1. CaBi2TeSe3 (Pm): DFT-r2SCAN calculated band gap 0.80 eV
2. Cu2TiO4 (I41/amd): DFT-r2SCAN calculated band gap 1.39 eV
3. Cs3Bi2Cu3S6 (C2/m): r²SCANh calculated band gap 1.66 eV
4. MgGe2Se5 (C2/m): r²SCAN+rVV10 calculated band gap 1.02 eV
5. ZnScGaZrN4 (P3m1): DFT-HSE06 calculated band gap 2.23 eV
6. TlCuFe2Se2S2 (Pm): DFT-r2SCAN calculated band gap 0.67 eV
7. NdRuSi2 (P21/m): DFT-r2SCAN (remark: 4f levels left out) calculated band gap 0.00 eV
8. CdAlGeAs3 (P-4): r²SCAN+rVV10 calculated band gap 0.89 eV
9. ScSiTe3 (R-3): DFT-HSE06 calculated band gap 1.32 eV
10. Ir6Ge (R-3): DFT-r2SCAN calculated band gap 0.00 eV
11. TlAcS2 (P4/mmm): DFT-HSE06 calculated band gap 0.50 eV
12. Sr2IrO5 (Pnma): DFT-HSE06 calculated band gap 1.96 eV